With DFT-r2SCAN, we obtain for Zn3Al7 (space group C2/m, monoclinic) a 400–700 nm absorption cross section per volume of a sphere in water in the small-particle limit of 3.7 μm²/μm³ and a 700–1350 nm absorption cross section per volume of a sphere in water in the small-particle limit of 1.2 μm²/μm³.
Calculations on cubic Laves phase ScIr2 with DFT-r2SCAN yield a 400–700 nm absorption cross section per volume of a sphere in water in the small-particle limit of 8.0 μm²/μm³ and a 700–1350 nm absorption cross section per volume of a sphere in water in the small-particle limit of 2.9 μm²/μm³.